DFT results

Within DFT (PBEsol), 2H-CuInO2 in P63/mmc is found to have a theoretical VBM–CBM gap of 0.34 eV.
Within PBEsol0, Rb4SnO4 in P-1, No. 2 (+3% uniaxial strain along [100], other dimensions held) is found to have a theoretical VBM–CBM gap of 4.22 eV.